At the optB86b-vdW level, Ba4Cu [C2/m] shows a total magnetic moment per atom of 0.00 μB per atom.
According to HSE06, Zn2GeO4 [P4122] has a total magnetic moment per atom of 0.00 μB per atom.
At the HSE06 level, Mg4VO5 [C2/m] shows a total magnetic moment per atom of 0.00 μB per atom.
At the r2SCAN+U level, AgMnVO4 [Pnma] shows a total magnetic moment per atom of 0.00 μB per atom.
According to r2SCAN, HfZrGe4 [Amm2] has a total magnetic moment per atom of 0.00 μB per atom.
At the r2SCAN level, Nb48Si15Sb [P1] shows a total magnetic moment per atom of 0.00 μB per atom.
At the r2SCAN+rVV10 level, TbZnGe [P6_3/mmc] (remark: 4f moments left out) shows a total magnetic moment per atom of 0.00 μB per atom.
According to HSE06, Cd3O2S [Cc] has a total magnetic moment per atom of 0.00 μB per atom.